H-covered Si(001)-2×1, with its top two layers of Ge, reaction H* + H* → H2(g) (recombinative desorption) at the two atoms of one dimer (Ge-H and Ge-H), 2.36 nm² supercell; transition-state theory on HSE06-D3(BJ)//r2SCAN+rVV10 (remark: r2SCAN+rVV10 missed its lab check on barriers; a higher saddle may lie on the way; a lower path may exist; other bonds change too; the surface rearranged as it relaxed); log10 k (k in s⁻¹) at 400 °C: -2.8; log10 k (k in s⁻¹) at 600 °C: 1.0; log10 k (k in s⁻¹) at 800 °C: 3.4; log10 k (k in s⁻¹) at 1000 °C: 5.0
AlN(10-10) passivated with NH<sub>2</sub> on Al and H on N, one on each top-layer atom, reaction N-H* + AlBr3 → N-AlBr2* + HBr (first ligand exchange), 0.93 nm² supercell; transition-state theory on HSE06-D3(BJ)//r2SCAN+rVV10 (remark: r2SCAN+rVV10 missed its lab check on barriers; the products lie above the transition state); log k (base 10, s⁻¹) referenced to the adsorbed state, T = 100 °C: 5.0; log k (base 10, s⁻¹) referenced to the adsorbed state, T = 200 °C: 6.5; log k (base 10, s⁻¹) referenced to the adsorbed state, T = 300 °C: 7.4; log k (base 10, s⁻¹) referenced to the adsorbed state, T = 400 °C: 8.0
otherwise H-terminated Si(001)-(2×1), reaction Si3H8(g) → Si3H7* + H* (dissociative adsorption) at the two atoms of one dimer (bare Si and bare Si), cell area 2.36 nm²; transition-state theory on HSE06-D3(BJ)//r2SCAN+rVV10 with a ωB97M-V cluster correction (remark: r2SCAN+rVV10 missed its lab check on barriers); decadic logarithm of the unimolecular rate constant (s⁻¹) for reaction of the adsorbed complex at 800 °C: 11.3; decadic logarithm of the unimolecular rate constant (s⁻¹) for reaction of the adsorbed complex at 1000 °C: 11.4
otherwise adsorbate-free GaN(10-10) surface, reaction C2H5* → H* + C2H4(g) (β-hydride elimination; the group's β H atom goes to a surface Ga atom that is two bonds from its site) at two bonded surface atoms (Ga-C2H5 and N-H), 1.32 nm² supercell; transition-state theory on r2SCAN+rVV10 (remark: not checked against measurements; the products lie above the transition state); log10 k (k in s⁻¹) at 700 °C: 5.9; log10 k (k in s⁻¹) at 900 °C: 7.2; log10 k (k in s⁻¹) at 1100 °C: 8.0
β-Si<sub>3</sub>N<sub>4</sub>(0001), surface coverage 6.0 NH<sub>2</sub> nm⁻² and 6.0 NH nm⁻², reaction N-H* + SiH2(NEt2)2 → N-SiH2(NEt2)* + HNEt2 (first ligand exchange), 1.50 nm² supercell; transition-state theory on r2SCAN+rVV10 (remark: this method missed its lab check on barriers); log k (base 10, s⁻¹) referenced to the adsorbed state, T = 100 °C: -2.9; log k (base 10, s⁻¹) referenced to the adsorbed state, T = 200 °C: 0.2; log k (base 10, s⁻¹) referenced to the adsorbed state, T = 300 °C: 2.2; log k (base 10, s⁻¹) referenced to the adsorbed state, T = 400 °C: 3.6
otherwise adsorbate-free GaAs(110) surface, reaction AsH2* → AsH* + H* (decomposition of an adsorbed fragment; the group's H moves to a surface As atom that is three or more bonds from its site, and its As atom bonds to a surface As atom that is three or more bonds from its site) at two bonded surface atoms (Ga-AsH2 and As-H), 1.35 nm² supercell; transition-state theory on rev-vdW-DF2//r2SCAN+rVV10 (remark: r2SCAN+rVV10 missed its lab check on barriers; a lower path may exist); log10 k (k in s⁻¹) at 400 °C: 2.1; log10 k (k in s⁻¹) at 550 °C: 4.0; log10 k (k in s⁻¹) at 700 °C: 5.4
α-cristobalite SiO2(101) with 4.9 single silanols per nm², reaction O-Zr(NMe2)3* + NH3 → O-Zr(NH2)(NMe2)2* + HNMe2 (co-reactant's ligand exchange; following O-H* + Zr(NMe2)4 → O-Zr(NMe2)3* + HNMe2; the grafted Zr is bonded to one O and one OH of the surface), 1.63 nm² cell; transition-state theory on ωB97M-V//r2SCAN+rVV10 (remark: r2SCAN+rVV10 missed its lab check on barriers; a barrierless path may exist; a lower path may exist); log k (base 10, s⁻¹) referenced to the adsorbed state, T = 300 °C: 2.6; log k (base 10, s⁻¹) referenced to the adsorbed state, T = 400 °C: 4.0
Mo(110) with 5.4 Cl/nm² on the terrace, etch step *MoCl4 + *Cl → MoCl5(g) (the Mo is an adatom, and takes Cl from the terrace), 1.12 nm² supercell; transition-state theory on r2SCAN+rVV10 (remark: not checked against measurements; the products lie above the transition state); log10 k for crossing the barrier at 25 °C (k in s⁻¹): -1.4; log10 k for crossing the barrier at 250 °C (k in s⁻¹): 4.7; log10 k for crossing the barrier at 600 °C (k in s⁻¹): 8.0